First-principles data

Formula & Symmetry & System & Method & Remark & Result \\
\hline
InF$_{3}$ & R$\bar{3}$c & - & DFT-r2SCAN & - & highest polar longitudinal frequency 603 cm-1 \\
CuGeIrS$_{4}$ & Imma & conduction electrons & HSE06+SOC & - & highest power factor over relaxation time (300 K) 3.2 ×10¹⁰ W/(m K² s); highest power factor over relaxation time (600 K) 11 ×10¹⁰ W/(m K² s); highest power factor over relaxation time (900 K) 22 ×10¹⁰ W/(m K² s) \\
In4SiS4 & Cc & holes & HSE06+SOC & - & Seebeck coefficient at 600 K (doping 1e+18 per cm³) 616 μV/K; Seebeck coefficient at 600 K (doping 1e+19 per cm³) 418 μV/K; Seebeck coefficient at 600 K (doping 1e+20 per cm³) 224 μV/K; Seebeck coefficient at 600 K (doping 1e+21 per cm³) 64 μV/K \\
NASICON-type AgSn$_{2}$(PO$_{4}$)$_{3}$ & - & - & DFT-r2SCAN & - & nearest neighbours (P–O) 1.53 Å; nearest neighbours (Sn–O) 2.01 Å; nearest neighbours (Ag–O) 2.54 Å \\
TlIn3S5 & C2/m & holes & r2SCAN+SOC & - & Seebeck coefficient at 900 K (doping 1e+18 per cm³) 772 μV/K; Seebeck coefficient at 900 K (doping 1e+19 per cm³) 574 μV/K; Seebeck coefficient at 900 K (doping 1e+20 per cm³) 377 μV/K; Seebeck coefficient at 900 K (doping 1e+21 per cm³) 197 μV/K \\
EuIrSn$_{2}$ & Cmcm & - & DFT-PBEsol & - & resistivity at 300 K (a) 18 μΩ cm; resistivity at 300 K (b) 71 μΩ cm; resistivity at 300 K (c) 46 μΩ cm \\
Li3SmBi2 & P-3m1 & electrons & r2SCAN+SOC & The undoped crystal's own electrons and holes change the coefficient by 10 μV/K or more up to 10²¹ per cm³ at 300 K, up to 10²¹ at 600 K and up to 10²¹ at 900 K, and the second set's often at heavier doping and lower temperature too. Those values hang on the overlap, and on giving electrons and holes the same relaxation time. r2SCAN can close a real gap. In the DFT code and without spin-orbit coupling, HSE06 gives these bands no gap & Seebeck coefficient at 600 K (doping 1e+18 per cm³) -22 μV/K; Seebeck coefficient at 600 K (doping 1e+19 per cm³) -23 μV/K; Seebeck coefficient at 600 K (doping 1e+20 per cm³) -31 μV/K; Seebeck coefficient at 600 K (doping 1e+21 per cm³) -59 μV/K \\
ScAlCO & R-3m & electrons & r2SCAN+SOC & The undoped crystal's own electrons and holes change the coefficient by 10 μV/K or more up to 10¹⁸ per cm³ at 600 K and up to 10¹⁹ at 900 K, and the second set's often at heavier doping and lower temperature too. Those values hang on the gap, and on giving electrons and holes the same relaxation time. r2SCAN usually makes a gap too narrow. HSE06 gives these bands a gap of 1.18 eV & Seebeck coefficient at 900 K (doping 1e+18 per cm³) -67 μV/K; Seebeck coefficient at 900 K (doping 1e+19 per cm³) -332 μV/K; Seebeck coefficient at 900 K (doping 1e+20 per cm³) -291 μV/K; Seebeck coefficient at 900 K (doping 1e+21 per cm³) -110 μV/K \\
CaGa$_{4}$ & C2/m & - & DFT-r2SCAN & - & plasma energy 3.3 eV; root mean square Fermi speed 0.74 ×10⁶ m/s; states of both spins at Fermi level 0.15 per eV per atom; electron phonon coupling lambda 0.37; transport electron phonon coupling 0.35; phonon energy below which half of the transport coupling lies 9.5 meV \\
Zn$_{2}$OSe & I$\bar{4}$2d & temp. 300 K & DFT-r2SCAN & - & cubic forces at classical thermal displacements percent of harmonic 22; four phonon percent of heat carrying phonons scattering 10; tunnelling percent of conductivity 1 \\
C$_{2}$H$_{3}$BF$_{4}$LiN & P2$_{1}$/c & - & r2SCAN+rVV10 & - & vibrational free energy (50 K) 148 meV/atom; vibrational free energy (100 K) 145 meV/atom; vibrational free energy (200 K) 135 meV/atom; vibrational free energy (298 K) 119 meV/atom; vibrational free energy (600 K) 43 meV/atom; vibrational free energy (1000 K) -102 meV/atom \\
Cs$_{3}$PuO$_{4}$(OH)$_{2}$·3H$_{2}$O & C2/c & - & r2SCAN and HSE06 & - & static dielectric constant 7.2 \\
HfAuAl & F-43m & - & DFT-r2SCAN & - & largest shear thickness coupling k2 3.0 %; largest clamped film e31f 0.68 C/m²; largest harvesting figure 2.5 GPa \\
Ba3Cu2Zn2As4 & P-3m1 & - & r2SCAN+rVV10 & - & vibrational free energy (50 K) 22 meV/atom; vibrational free energy (100 K) 17 meV/atom; vibrational free energy (200 K) -8 meV/atom; vibrational free energy (298 K) -44 meV/atom; vibrational free energy (600 K) -199 meV/atom; vibrational free energy (1000 K) -464 meV/atom \\
MgAl$_{3}$SiO$_{6}$(BO$_{3}$) & Pnma & - & DFT-r2SCAN & - & mean on site force constant (Mg) 204 N/m; mean on site force constant (Al) 354 N/m; mean on site force constant (Si) 762 N/m; mean on site force constant (B) 691 N/m; mean on site force constant (O) 356 N/m \\
HfZr$_{5}$ & P6/mmm & - & PBEsol+SOC & - & phonon energy below which half of the resistivity at 77 K lies 13 meV \\